{"compound": "interstitial O in amorphous InGaZnO4 of low density (5.53 g/cm³)", "system": "at a site where it rests at charge 0 as a peroxide ion, with O bonded to Ga at 1.86 Å, and O bonded to Zn at 2.12 Å, Zn at 2.14 Å, In at 2.22 Å", "method": "r2SCAN", "remark": "a learned potential made the glass; not checked against measurements, and a related check on crystals missed; a single hole may be bound too weakly; one site in one model", "(0/-) acceptor level below the conduction band [eV]": 0.75, "(0/-) acceptor level above the valence band [eV]": 0.75}